Computed values

| Compound | Space group | System | Method | Theoretical band gap [eV] |
|---|---|---|---|---|
| GeSiO4 | Cmmm | (100) surface, 9.2 Å film | PW91 | 2.33 |
| CsCl-type AuMg | - | (110) slab, 9.2 Å film | optB86b-vdW | 0.00 |